Computed values

adsorbed Au 6-mer on O-modified W(110) (2×1 adlayer, θ = 1/2, threefold-coordinated sites), lowest-energy 3D or upright configuration
functional: r²SCAN+rVV10
shortest Au-Au distance within the cluster: 2.66 Å
shortest distance to a surface W atom: 2.71 Å
net Bader charge on the cluster: -1.41 e
net Hirshfeld spin moment on the cluster: 0.0 μB
adhesion energy against the free cluster frozen in this shape (positive if bound): 11.30 eV

6-atom Au cluster on hydroxylated monoclinic HfO$_{2}$(-111), with 2.3 terminal OH and 2.3 bridging OH per nm², lowest-energy 3D or upright configuration
functional: r²SCAN+rVV10
shortest Au-Au distance within the cluster: 2.55 Å
shortest distance to a surface O atom: 2.20 Å
net Bader charge on the cluster: -0.16 e
net Hirshfeld spin moment on the cluster: 0.0 μB
adhesion energy against the free cluster frozen in this shape (positive if bound): 3.31 eV

SiO$_{2}$(101)-supported Au_2 (α-cristobalite phase, 2.4 –OSiMe3 and 2.4 –OH per nm² of surface), lowest-energy 3D or upright configuration
functional: r²SCAN+rVV10
remark: may include a change of the surface itself; an atom lies within the surface
shortest Au-Au distance within the cluster: 2.48 Å
shortest distance to a surface O atom: 2.21 Å
net Bader charge on the cluster: -0.02 e
net Hirshfeld spin moment on the cluster: 0.0 μB
adhesion energy against the free cluster frozen in this shape (positive if bound): 1.38 eV